Crystal, Space group, Theory, Result
monoclinic TmPaSe4, #12, r²SCAN+rVV10, nearest neighbours (Pa–Se) 2.73 Å; nearest neighbours (Tm–Se) 2.82 Å
monoclinic AuSbBr4, #15, r²SCAN+rVV10, nearest neighbours (Au–Br) 2.40 Å; nearest neighbours (Sb–Br) 2.82 Å
orthorhombic ScFeGa2, #63, r2SCAN meta-GGA, nearest neighbours (Fe–Ga) 2.45 Å; nearest neighbours (Sc–Fe) 2.81 Å
rhombohedral NpNBr, #166, r²SCAN+rVV10, nearest neighbours (Np–N) 2.27 Å; nearest neighbours (Np–Br) 3.01 Å
Sc2NiCu3, R-3m, r2SCAN meta-GGA, nearest neighbours (Cu–Cu) 2.48 Å; nearest neighbours (Ni–Cu) 2.48 Å; nearest neighbours (Sc–Cu) 2.90 Å
orthorhombic Pd14AuSb, #38, r2SCAN meta-GGA, nearest neighbours (Pd–Pd) 2.76 Å; nearest neighbours (Pd–Au) 2.77 Å; nearest neighbours (Pd–Sb) 2.77 Å
rhombohedral CsK2PuF6, #146, r2SCAN meta-GGA, nearest neighbours (Pu–F) 2.29 Å; nearest neighbours (K–F) 2.57 Å; nearest neighbours (Cs–F) 2.89 Å
monoclinic KGeH, #11, r²SCAN+rVV10, nearest neighbours (Ge–H) 1.60 Å; nearest neighbours (K–H) 2.58 Å